DFT results

Calculations on aluminum replacing germanium in hexagonal GePtZr (No. 186) (1 in 12) with r2SCAN meta-GGA yield a density of electronic states g(E) within roughly 0.4 eV on either side of the Fermi level of 0.153 states/eV per atom.

With r2SCAN meta-GGA, we obtain for a (110) slab of monoclinic Au4Ga2Y3 (No. 12) (8.2 Å film) a density of electronic states g(E) within roughly 0.2 eV on either side of the Fermi level of 0.601 states/eV per atom.

With HSE03, we obtain for Sr4Fe3IrSi4 (P-4m2) a density of electronic states g(E) within roughly 0.4 eV on either side of the Fermi level of 0.526 states/eV per atom.

With GAM, we obtain for tetragonal CuO6Ru2 (No. 136) a density of electronic states g(E) within roughly 0.4 eV on either side of the Fermi level of 0.633 states/eV per atom.

With HISS+SOC, we obtain for the (110) surface of RbSb2Se4 (P-1) (10.6 Å film) an electron affinity χ of 2.99 eV.

With HSE06 hybrid DFT, we obtain for orthorhombic BaNi2Pb6Sr (No. 38) a density of electronic states g(E) within roughly 0.4 eV on either side of the Fermi level of 0.374 states/eV per atom.

With PET-OMat-S (machine-learned potential), we obtain for bismuth replacing selenium (site 1 of 2) in orthorhombic BeSe2Zn (No. 33) (1 in 16) a substitution energy E_sub of 3.28 eV.

Calculations on the (010) surface of Tb2Mo3Si4 (P21/c) (13.7 Å film) with GGA-PBEsol yield a ⟨dNN⟩ of 2.562 angstrom, a geometric slab thickness excluding atomic radii of 12.79 angstrom and a shortest interatomic distance of 2.403 angstrom.

With PET-MAD-S 1.6 (machine-learned potential), we obtain for a neutral C vacancy (next to 6 Hf) in Hf3ZrC4 (Pm-3m) (64-atom cell, from the pure elements) an E_form of 1.25 eV.

With GGA-PBEsol, we obtain for a (100) slab of tetragonal NbNi8 (No. 139) (11.2 Å film) a ⟨dNN⟩ of 2.432 angstrom, a geometric slab thickness excluding atomic radii of 9.882 angstrom and a shortest interatomic distance of 2.344 angstrom.

With GGA-PBEsol, we obtain for neutral antisite phosphorus on the zinc sublattice in tetragonal BrPZn2 (No. 115) (32-atom cell, from the pure elements) an E_form of 1.78 eV.

With HSEsol, we obtain for a (010) slab of monoclinic CuIn3 (No. 11) (3.9 Å film) a theoretical band-gap energy of 0.00 eV.